{"compound": "orthorhombic scandium palladium phosphide (ScPdP)", "space_group": "No. 62", "system": "(001) surface plane, 11.2 Å film", "method": "DFT-LDA", "remark": "doubtful: it includes the strain energy of another functional's geometry", "surface energy [J/m2]": 2.22}